Calculated properties

A (11-20) slab of trigonal LiCaGaF6 (lithium calcium gallium fluoride) (space group P312) (7.6 Å film) was studied in r2SCAN, where its CBM depth below vacuum equals 2.68 eV.